compound  system  theory  remark  harmonic vibrational wavenumber ν̃ [cm^-1]
α-cristobalite SiO$_2$(101) surface with 4.9 single silanol groups per nm²  band of the Al-C stretch of CH3 bonded to Al (mixed with the antisymmetric Al-O stretch of O bonded to two Al and C; one mode per cell) at the reacting site after the step O-SiMe3* + [AlMe2(OiPr)]2 → O-Al2Me3(OiPr)2* + SiMe4 (earlier: SiMe3(NMe2) binds at O-H and loses NMe2 as HNMe2), 1.6 nm² cell  PBEsol  such values missed their lab check in r2SCAN+rVV10; the product may have lower forms; less sure, as it couples to atoms that were held  689